1. W6Ge2P (space group P-62m): optB86b-vdW (remark: doubtful: it includes the strain energy of another functional's geometry) ΔH_f 0.15 eV atom⁻¹
2. Ti3NbPdPt (space group I4/mmm): HSE ΔH_f -0.56 eV atom⁻¹
3. CaMgAg4Se8 (space group I-4): LDA ΔH_f -0.37 eV atom⁻¹
4. PbGeSi4 (space group Imm2): PET-OMAD-S (machine-learned potential) ΔH_f 0.21 eV atom⁻¹
5. ordered Sn0.6Ge0.2Si0.2 (space group R3m): SCAN+rVV10 (remark: doubtful: it includes the strain energy of another functional's geometry) ΔH_f 0.11 eV atom⁻¹
6. Zr6CO2 (space group P-31m): HSE (remark: doubtful: it includes the strain energy of another functional's geometry) ΔH_f -1.47 eV atom⁻¹
7. Zr2NiS4 (space group Cm): N12 ΔH_f -1.33 eV atom⁻¹
8. BeZnSe2 (space group Pmc21): r²SCAN+rVV10 (remark: doubtful: it includes the strain energy of another functional's geometry) ΔH_f -0.86 eV atom⁻¹
9. Zr4Si3GeTe2Se2 (space group Fmm2): r²SCAN ΔH_f -1.04 eV atom⁻¹
10. ordered Ga0.4Al0.6Bi (space group I-4m2): PET-OMat-S+D3(BJ) (machine-learned potential) ΔH_f 0.16 eV atom⁻¹
11. In2Ga3AlSb6 (space group Pmm2): GGA-PBEsol ΔH_f -0.09 eV atom⁻¹
12. Eu2Mg2SiGe (space group Pmc21): MACE-MPA-0 (machine-learned potential) ΔH_f -0.53 eV atom⁻¹
13. CaCu4Sb2 (space group R-3m): r²SCAN ΔH_f -0.28 eV atom⁻¹
14. Ba6ZrO8 (space group Fm-3m): GGA-PBEsol ΔH_f -2.87 eV atom⁻¹
15. Sn2S2SeTe (space group P3m1): r²SCAN+rVV10 ΔH_f -0.40 eV atom⁻¹
16. VFePtPd (space group I-4m2): GGA-PBEsol (remark: doubtful) ΔH_f -0.28 eV atom⁻¹
17. Zr3AgAu5Al3 (space group Imm2): LDA ΔH_f -0.56 eV atom⁻¹
18. Hf2Ta3VC4 (space group C2): r²SCAN+D3(BJ) ΔH_f -0.78 eV atom⁻¹
19. Fr6Te2SeS (space group P3): PET-MAD-S 1.6 (machine-learned potential) ΔH_f -1.07 eV atom⁻¹
20. Sr2AsI (space group R-3m): HSE (remark: doubtful: it includes the strain energy of another functional's geometry) ΔH_f -1.64 eV atom⁻¹
21. MgGa3 (space group P4/mmm): GGA-PBEsol ΔH_f -0.10 eV atom⁻¹
22. RbAgO2 (space group Cmcm): r²SCAN ΔH_f -0.76 eV atom⁻¹
23. W3NbRh2 (space group Fmm2): r²SCAN+SOC (remark: doubtful: it includes the strain energy of another functional's geometry) ΔH_f 0.10 eV atom⁻¹
24. Ti2CuZn (space group I4/mmm): GGA-PBEsol ΔH_f -0.13 eV atom⁻¹
25. CaMgGa2 (space group Fm-3m): SevenNet-l3i5 (machine-learned potential) ΔH_f -0.36 eV atom⁻¹
26. ordered K0.5Rb0.5ClF (space group Cmcm): LDA (remark: doubtful: it includes the strain energy of another functional's geometry) ΔH_f -2.03 eV atom⁻¹
27. HfMoS2Te2 (space group P3m1): rVV10 ΔH_f -0.73 eV atom⁻¹
28. CaHfN2 (space group I-42d): r²SCAN ΔH_f -1.61 eV atom⁻¹
29. Sr2LuAgF8 (space group I4/mmm): r²SCAN ΔH_f -3.76 eV atom⁻¹
30. NbNiGe (space group I4/mmm): optB86b-vdW ΔH_f -0.46 eV atom⁻¹
31. IrSi2 (space group Pnnm): LDA (remark: doubtful: it includes the strain energy of another functional's geometry) ΔH_f -0.43 eV atom⁻¹
32. Sc3Rh2Zn (space group P4/mmm): r²SCAN ΔH_f -0.87 eV atom⁻¹